Computed values

| Crystal | Case | Functional | Remark | Result |
|---|---|---|---|---|
| amorphous InGaZnO<sub>4</sub> with a low mass density of 5.24 g cm⁻³ | O atom (bonded to 2 In and 2 Zn; 3.35 Å from the defect) at an O vacancy holding one H (charge -1; as H on metal; the missing O was bonded to 1 In, 1 Ga and 1 Zn; nearest metals Ga at 1.7 Å, Zn at 1.9 Å, Zn at 2.9 Å, In at 3.2 Å and In at 3.6 Å) | LAK on r2SCAN geometries | such values missed their lab check; a learned potential made the glass; it may ionize in a larger cell; metals trap two of the electrons, and in HSE06 such forms are almost never as stable as charge +1 | ¹⁷O C_Q 2.85 MHz |
| a-SiO<sub>2</sub> with an OH site density of 4.1 sites/nm² | reaction O-H* + HfCl4 → O-HfCl3* + HCl at a full inhibitor layer of acetic acid (bound by AcOH + OH* → C2H3O2* + H2O; 3.4 per nm²), 1.45 nm² cell | rev-vdW-DF2//r2SCAN+rVV10 | not checked against measurements; one patch of a glass that a learned potential made; the slab has a lower form | ΔE<sub>TS</sub> (vs. separated reactants) 0.06 eV; reaction barrier from the adsorbed state 1.18 eV; inhibitor-induced shift in transition-state energy (inhibited minus uninhibited surface, each at its best site) 0.53 eV; ΔE<sub>rxn</sub> (separated reactants → separated products) -0.10 eV |